First-principles data

1. interstitial molecular O$_{2}$ in amorphous InGaZnO$_{4}$ quenched at 3 K/ps, void-adjacent site, q = 0 geometry: triplet O$_{2}$, d(O–Zn) = 2.43 Å, no metal bond on the second O: r²SCAN (remark: a learned potential made the glass; not checked against measurements, and a related check on crystals missed; one site in one model; includes a lasting rearrangement of the glass) transition level below conduction band (0/-2) 0.45 eV, transition level below conduction band (0/-1) 0.47 eV
2. Cl on O's site in amorphous In-Zn oxide (In:Zn = 2:1), at an O site originally bonded to In at 2.11 Å, In at 2.14 Å, In at 2.16 Å, Zn at 2.39 Å: HISS (remark: a learned potential made the glass; not checked against measurements; one site in one model; includes a lasting rearrangement of the glass) transition level below conduction band (+1/-1) -0.41 eV